Computed values

We ran PET-OMAD-S (machine-learned potential) on Hf$_2$CN$_4$ (P-3m1) and found that its arithmetic mean of the Voigt and Reuss shear moduli is 28.95 GPa, its Hill Young's modulus E$_H$ is 82.27 GPa, its C$_{11}$ is 239.8 GPa, its C$_{12}$ is 167.5 GPa, its C$_{13}$ is 103.2 GPa and its C$_{33}$ is 330.8 GPa.

We ran PET-OMAD-S (machine-learned potential) on SnPb$_3$MgTe$_5$ (R3m) and found that its arithmetic mean of the Voigt and Reuss shear moduli is 20.27 GPa, its Hill Young's modulus E$_H$ is 52.19 GPa, its C$_{11}$ is 65.51 GPa, its C$_{12}$ is 22.82 GPa, its C$_{13}$ is 33.80 GPa and its C$_{33}$ is 56.15 GPa.

When ordered Al$_{0.75}$Ga$_{0.25}$N (Cm) is calculated with r²SCAN, the arithmetic mean of the Voigt and Reuss shear moduli is 127.3 GPa, the Hill Young's modulus E$_H$ is 317.4 GPa, the highest Γ-point phonon frequency of the simulation cell is 735.9 cm-1, the mixing energy relative to AlN and GaN in the P63mc structure is 5.184 meV atom⁻¹, the ν$_{VRH}$ is 0.246 and the Vickers hardness predicted by an empirical model is 19.23 GPa.

When K2Sr2AsP (P-4m2) is calculated with GGA-PBEsol, the arithmetic mean of the Voigt and Reuss shear moduli is 14.02 GPa, the Hill Young's modulus E$_H$ is 36.05 GPa, the C$_{11}$ is 45.66 GPa, the C$_{12}$ is 23.50 GPa and the C$_{13}$ is 14.67 GPa.

We ran MACE-MPA-0 (machine-learned potential) on AlGa$_3$In$_2$P$_2$As$_4$ (P1) and found that its arithmetic mean of the Voigt and Reuss shear moduli is 30.26 GPa, its Hill Young's modulus E$_H$ is 78.57 GPa, its highest Γ-point phonon frequency of the simulation cell is 363.0 cm-1, its mixing energy relative to Ga$_5$AlP$_2$As$_4$ and In$_5$AlP$_2$As$_4$ in the R3 structure is 16.77 meV atom⁻¹, its ν$_{VRH}$ is 0.298 and its Vickers hardness predicted by an empirical model is 4.569 GPa.

When Zn$_4$HfSc (P4/mmm) is calculated with PET-MAD-S 1.6 (machine-learned potential), the arithmetic mean of the Voigt and Reuss shear moduli is 46.63 GPa, the Hill Young's modulus E$_H$ is 118.8 GPa, the C$_{11}$ is 123.7 GPa, the C$_{12}$ is 72.86 GPa, the C$_{13}$ is 62.59 GPa and the C$_{33}$ is 142.6 GPa.

We ran PET-OMat-S (machine-learned potential) on Au2InAlS2Se2 (C2) and found that its arithmetic mean of the Voigt and Reuss shear moduli is 11.29 GPa, its Hill Young's modulus E$_H$ is 29.76 GPa, its ν$_{VRH}$ is 0.318, its longitudinal wave velocity of the polycrystalline aggregate is 2.650 km s⁻¹, its transverse elastic wave velocity in the polycrystal is 1.368 km s⁻¹ and its Debye temperature (elastic) is 153.8 K.

When AgIn2PS2 (I-4m2) is calculated with PET-MAD-S 1.6 (machine-learned potential), the arithmetic mean of the Voigt and Reuss shear moduli is 17.28 GPa, the Hill Young's modulus E$_H$ is 47.11 GPa, the C$_{11}$ is 91.82 GPa, the C$_{12}$ is 32.02 GPa, the C$_{13}$ is 49.50 GPa and the C$_{33}$ is 71.04 GPa.